Computed values

Task: estimate the r2SCAN meta-GGA result for the (201) surface of Pd5B2 [C2/c].
Answer: work function Φ 4.8 eV

Q: What does the study of doping limits (r2SCAN, against HSE06's band edges) give for cubic Cu₃Sb₄Tm₃ [I4̄3d]?
A: The n-type Fermi-level pinning position below the conduction band edge is -0.02 eV and the lowest Fermi level attainable by p-type doping, referenced to the VBM is -0.63 eV.